We ran PET-MAD-S 1.6 (machine-learned potential) on Ti5Al2C3 MAX phase (uniaxial [0001] strain of +0.5%) and found that its atomic volume is 13.3 Å³ per atom.
When tetragonal Li2SnWO6 in P4/m, no. 83 is calculated with PET-MAD-S 1.6 (machine-learned potential), the atomic volume is 11.3 Å³ per atom.
When rhombohedral InGaZnO4 in R3m, no. 160 (uniaxial [0001] strain of -3%) is calculated with MACE-MPA-0 (machine-learned potential), the atomic volume is 12.1 Å³ per atom.
When orthorhombic LiPtCu in Imma, no. 74 is calculated with SevenNet-0 (machine-learned potential), the atomic volume is 15.4 Å³ per atom.
We ran GGA-PBEsol on rhombohedral Na2NbBiO6 in R3, no. 146 and found that its atomic volume is 13.7 Å³ per atom.
We ran PET-OMAD-S (machine-learned potential) on cubic In2O in Pn-3m, no. 224 and found that its atomic volume is 21.4 Å³ per atom.
When monoclinic CdZn2SeTe2 in Cm, no. 8 (under biaxial strain of +2.4% in the (010) plane) is calculated with PET-OMat-S (machine-learned potential), the atomic volume is 30.5 Å³ per atom.
We ran PET-OMat-S (machine-learned potential) on rhombohedral In3GaO6 in R3, no. 146 (under biaxial strain of -0.75% in the (0001) plane) and found that its atomic volume is 12.3 Å³ per atom.